Li3Sn [R-3m, No. 166] was studied in r²SCAN, where its density equals 3.23 g/cm3, its ΔE vs. competing phases equals -4 meV/atom, its cohesive energy (E_coh) equals 2.43 eV per atom and its DOS at EF equals 0.15 per eV per atom.